At the DFT-PBEsol level, BeAg2GeO4 [I-4, No. 82] shows an average electron effective mass of 0.28 mₑ. According to DFT-PBEsol, K2RbIrH6 [Fm-3m, No. 225] has an average electron effective mass of 0.46 mₑ.